{"formula": "In4Pt2Sc5 (401) surface", "sg": "Pbam", "xc": "r2SCAN", "γ_surf [J/m^2]": 1.29}
{"formula": "Y2Cu5Be2Al3", "sg": "C2/m", "xc": "r2SCAN", "direction-averaged CLTE at 300 K (full QHA with r2SCAN) [10⁻⁶/K]": 13.1, "absolute ratio of negative- to positive-Grüneisen mode contributions to thermal expansion at 300 K, calculated with r²SCAN [%]": 0.00}